Calculated properties

[PBEsol on r2SCAN geometries] amorphous Al₂O₃ layer between (001)-oriented TaN electrodes with an additional 4.8 oxygen atoms per square nanometre, N vacancy (4.4 Å into the electrode from the electrode's outer plane; nearest its centre are Ta at 1.8 Å, Ta at 1.9 Å and Ta at 2.1 Å) in a stack (remark: atoms' shifts narrowly missed their lab check; one small model of the interface; the stack has a lower, rebuilt form): Ta 4f ΔBE due to the defect (initial state, single atom, r = 1.8 Å from the defect centre) = -0.71 eV, Ta 4f ΔBE due to the defect (initial state, single atom, r = 1.9 Å from the defect centre) = -0.46 eV, defect-induced Ta 4f BE shift without final-state effects (mean of 2 atoms 2.1 Å from the defect center) = -0.40 eV, defect-induced chemical shift of the tantalum 4f binding energy (initial state, one atom, lower-valued of 2 environments at 2.2 Å from the defect centre) = -0.44 eV, defect-induced chemical shift of the tantalum 4f binding energy (initial state, one atom, higher-valued of 2 environments at 2.2 Å from the defect centre) = -0.30 eV, defect-induced chemical shift of the nitrogen 1s binding energy (initial state, one atom, lower-valued of 2 environments at 3.0 Å from the defect centre) = -0.10 eV